MgBa2O3 (space group C2/c, #15), (001) surface, 18.7 Å film by r2SCAN → E_vac − E_CBM 1.05 eV